Computed values

Formula  Symmetry  Case  Method  Result
CaAu₂Al  Pnma, No. 62  (100) surface, 11.2 Å slab  r2SCAN  average distance from each atom to its closest neighbor 2.698 Å; film thickness measured between the outermost atomic centers 9.771 Å; shortest interatomic distance 2.522 Å
K₂BaCd₂Te₄  C2/m, No. 12  (010) surface, 9.2 Å slab  PBEsol  average distance from each atom to its closest neighbor 2.947 Å; film thickness measured between the outermost atomic centers 7.675 Å; shortest interatomic distance 2.626 Å
RhPdAs  -  (100)-oriented film, ~8 Å thick, indexed on the ordered crystal's axes, outermost Rh replaced by Ir  PBEsol  average distance from each atom to its closest neighbor 2.410 Å; z_max − z_min of the atomic positions 6.086 Å; first-neighbor distance from a substitutional site to the film's host atoms 2.395 Å
TiTaMo3  Fmm2  (100) surface, 9.5 Å film  r2SCAN  average distance from each atom to its closest neighbor 2.621 Å; film thickness measured between the outermost atomic centers 7.927 Å; shortest interatomic distance 2.535 Å